DFT results

[HSE06-D3(BJ)//r²SCAN+rVV10] α-AlF3(01-12) at its fivefold site, ligand transfer F* + In(CH3)3 → CH3* + InF(CH3)2, which hands CH3 to a top Al atom (originally bonded to 5 F), 1.92 nm² cell (remark: not checked against measurements): ΔE_ads before reaction (negative if bound) = -1.73 eV, overall reaction energy, separated reactants to separated products = 1.54 eV, energy of the adsorbed products relative to the separated reactants, before desorption = -1.18 eV, energy change on desorption of the gaseous product = 2.72 eV
[HSE06-D3(BJ)//r²SCAN+rVV10 with a ωB97M-V cluster correction] OH-terminated α-cristobalite SiO2(101) with 4.9 OH nm⁻² as single silanols, reaction O-H* + SiI4 → O-SiI3* + HI (first ligand exchange), slab area 1.63 nm² per cell (remark: not checked against measurements): ΔE_ads of the pre-reaction complex (negative when bound) = -0.87 eV, overall reaction energy ΔE (isolated reactants → isolated products) = -0.75 eV, energy of reaction with all products still adsorbed, relative to the isolated reactants = -1.22 eV, energy required to desorb the gaseous product = 0.47 eV
[RPBE//r²SCAN+rVV10] hydroxylated monoclinic HfO2(-111), with 2.3 terminal OH and 2.3 bridging OH per nm², reaction O-H* + TaF5 → O-TaF4* + HF (first ligand exchange), 1.31 nm² cell (remark: not checked against measurements): ΔE_ads of the pre-reaction complex (negative when bound) = -1.48 eV, overall reaction energy ΔE (isolated reactants → isolated products) = -0.17 eV, reaction energy at the best site found, after byproduct desorption and relative to the separated reactants = -0.70 eV, energy of reaction with all products still adsorbed, relative to the isolated reactants = -0.39 eV, energy required to desorb the gaseous product = 0.23 eV
[r²SCAN+rVV10] hydroxylated anatase TiO2(001), with 4.7 terminal OH per nm², reaction O-H* + TiI4 → O-TiI3* + HI (first ligand exchange), 1.28 nm² cell (remark: not checked against measurements; other bonds change too): adsorption energy of the reactant before it reacts (negative values mean binding) = -1.03 eV
[rev-vdW-DF2//r²SCAN+rVV10] hydroxylated rutile SnO2 (110) surface with terminal and bridging OH densities of 4.7 and 4.7 nm⁻² respectively, reaction OH* + AcOH → OAc* + H2O (surface group's replacement), periodic surface cell, 1.29 nm² (remark: not checked against measurements; sensitive to the slab's thickness): adsorption energy of the reactant before it reacts (negative values mean binding) = -0.68 eV, reaction energy ΔE, separated reactants → separated products = -0.16 eV, E(adsorbed products) − E(separated reactants), before desorption = -0.33 eV, ΔE_des of the gaseous product = 0.17 eV
[RPBE//r²SCAN+rVV10] Ge(110) with H termination away from the reaction site, reaction PCl3(g) → PCl2* + Cl* (dissociative adsorption) at two bonded surface atoms (bare Ge and bare Ge), periodic surface cell, 1.36 nm² (remark: not checked against measurements): adsorption energy of the reactant before it reacts (negative values mean binding) = 0.37 eV, E_rxn (product vs. separated reactants) = -0.97 eV
[HSE06-D3(BJ)//r²SCAN+rVV10] Si(100)-(2×1), with one H on each dimer atom, reaction Si-H* + SiH2Me2 → Si-SiHMe2* + H2 (ligand exchange on a hydrogen-ended surface), 1.18 nm² cell (remark: not checked against measurements): ΔE_ads of the pre-reaction complex (negative when bound) = -0.40 eV, overall reaction energy ΔE (isolated reactants → isolated products) = -0.39 eV, energy of reaction with all products still adsorbed, relative to the isolated reactants = -0.43 eV, energy required to desorb the gaseous product = 0.04 eV
[HSE06-D3(BJ)//r²SCAN+rVV10] hydroxylated α-Al2O3(0001), with 15.3 bridging OH per nm², reaction O-H* + Ti(OEt)4 → O-Ti(OEt)3* + EtOH (first ligand exchange), slab area 1.37 nm² per cell (remark: not checked against measurements): ΔE_ads of the pre-reaction complex (negative when bound) = -1.72 eV, overall reaction energy ΔE (isolated reactants → isolated products) = -1.12 eV, reaction energy at the best site found, after byproduct desorption and relative to the separated reactants = -1.42 eV, energy of reaction with all products still adsorbed, relative to the isolated reactants = -1.91 eV, energy required to desorb the gaseous product = 0.79 eV
[HSE06-D3(BJ)//r²SCAN+rVV10] InN(000-1)-(2×2)-In_ad, clean surface, reaction N2H4(g) → NH2* + NH2* (dissociative adsorption; NH2 goes to the In adatom and NH2 to the N rest atom) at an adatom and the nearest rest atom (bare In and bare N), periodic surface cell, 1.30 nm² (remark: not checked against measurements): adsorption energy of the reactant before it reacts (negative values mean binding) = -1.54 eV, E_rxn (product vs. separated reactants) = -2.55 eV
[RPBE//r²SCAN+rVV10] otherwise clean GaN(10-10) with one In atom in the nearest like top site that isn't bonded to the site, reaction NH3(g) + CH3* → NH2* + CH4(g) (exchange with a surface group; the molecule's H atom bonds to the surface group's C atom, and the rest of the molecule stays on the surface) at a surface Ga atom, H on an adjacent N, 1.32 nm² surface cell (remark: not checked against measurements): adsorption energy of the reactant before it reacts (negative values mean binding) = -0.97 eV, reaction energy ΔE, separated reactants → separated products = -0.87 eV, E(adsorbed products) − E(separated reactants), before desorption = -0.75 eV, ΔE_des of the gaseous product = -0.12 eV
[HSE06-D3(BJ)//r²SCAN+rVV10] β-ZrF4(100) with one added ZrF4 unit, ligand transfer F* + SiCl4 → Cl* + SiFCl3, which hands Cl to the added Zr atom (originally bonded to 6 F; already with 1 Cl in place of as many F), 1.54 nm² cell (remark: not checked against measurements): ΔE_ads before reaction (negative if bound) = -0.58 eV, overall reaction energy, separated reactants to separated products = -0.05 eV, energy of the adsorbed products relative to the separated reactants, before desorption = -0.68 eV, energy change on desorption of the gaseous product = 0.63 eV, ΔE (separated reactants → separated products, most stable surface structure found) = -0.24 eV
[RPBE//r²SCAN+rVV10] amorphous Si2N2O with 1.7 NH2, 3.4 OH and 3.4 NH per nm², etch step (*NH)2(*O)Si(OH) + HF(g) → (*NH)2(*O)SiF + H2O(g) (HF replacing OH), at the Si that starts bonded to O at 1.62, O at 1.66, N at 1.70 and N at 1.73 Å, whose 1.62 Å bond breaks, 1.18 nm² cell (remark: not checked against measurements; one patch of a glass that a learned potential made; one site of one small amorphous model; the surface is metastable, as it has a lower form): ΔE_ads prior to reaction (< 0 when bound) = -0.48 eV